Task: estimate the HSE06 result for trigonal NiRuF$_6$ (P312) (-1% uniaxial deformation along [1$\bar{1}$00]).
Answer: largest spin moment on one atom 1.803 μB

Task: estimate the SOGGA result for HgPbZn8Se6Te4 (C2).
Answer: volume 26.2 Å³ per atom

Q: What does HSE06 give for rhombohedral ordered Hf$_{0.75}$Ti$_{0.25}$O$_2$ (R$\bar{3}$m)?
A: The volume is 10.2 Å³ per atom.

Task: estimate the PET-OMat-S (machine-learned potential) result for tetragonal Cu$_2$CoAl$_2$ (I4/mmm).
Answer: volume 13.0 Å³ per atom

Task: estimate the WC result for tetragonal Ir$_2$ZnAl (P4/mmm) (remark: doubtful: it includes the strain energy of another functional's geometry).
Answer: energy relative to the Fm-3m order 15.64 meV/atom

Q: What does r2SCAN give for monoclinic ordered PbSe$_{0.6}$Te$_{0.4}$ (C2/m) (1.5 GPa)?
A: The lattice constant a is 14.68 Å, the lattice constant b is 4.428 Å, the lattice constant c is 10.81 Å, the density is 8.291 g/cm³, the mean distance to the nearest neighbour is 3.090 Å and the mean distance from the Pb site to its 6 nearest neighbours is 3.131 Å.

Task: estimate the r2SCAN+D3(BJ) result for tetragonal TaNbS (P4mm).
Answer: volume 16.8 Å³ per atom

Task: estimate the LDA result for rhombohedral Pt$_2$Ag$_3$ (R$\bar{3}$m).
Answer: density of states within about 0.2 eV of the Fermi level 0.390 states/eV per atom